DFT results

Formula; Space group; Case; expt.; Method; Remark; Result
Sr2IrRuFe2Sn4; C222; on the lattice of Sr2IrRuFe2Ge4; -; PET-OMat-S (machine-learned potential); without LO-TO splitting; ω_max(Γ) 309 cm^-1
CoNiZn2; P4/mmm; -; -; SOGGA; -; volume 11.3 A^3/atom
CaAg3Zn2; P6/mmm; -; -; GGA-PBEsol; -; lowest ω_opt(Γ) (< 0 if imaginary) 49.77 cm^-1
MgAg2SnSe4; I-42m; -; -; PET-OMAD-S (machine-learned potential); without LO-TO splitting; ω_max(Γ) 275 cm^-1
RbK2I3; P-3m1; -; -; SevenNet-l3i5+D3(BJ) (machine-learned potential); -; "polycrystalline shear modulus in the Voigt-Reuss-Hill approximation 3.24 GPa; Young's modulus (Voigt–Reuss–Hill average) 8.88 GPa; C11 16.69 GPa; C12 6.95 GPa; C13 11.17 GPa; C33 11.86 GPa"
NaCu3S2; P-3m1; -; -; HLE16; -; direction-averaged hole mass m_h (harmonic mean) 1.030 m₀
CrW2CN2; C2; at 5 GPa; -; PBEsol+DMFT; -; theoretical band gap 0.00 eV
TiGaSi; Cmcm; -; -; r²SCAN+SOC; -; theoretical band gap 0.00 eV
YTiNO2; I212121; -; -; r²SCAN+D3(BJ); -; static k value 111.1
CuSnBi; P63mc; -; -; MS2; -; theoretical band gap 0.00 eV
zincblende HgSe; -; -; a = 6.084 Å (zincblende, 298 K), density = 8.239 g/cm³ (tiemannite, X-ray); r2SCAN meta-GGA; -; "length of lattice vector a 6.193 Å; ρ 7.818 g/cm^3; average distance from each atom to its closest neighbor 2.682 Å; average bond length from Hg to its 4 closest atoms 2.682 Å"
NaZnAs; P-6m2; -; -; HSE06 hybrid DFT; -; theoretical band gap 0.78 eV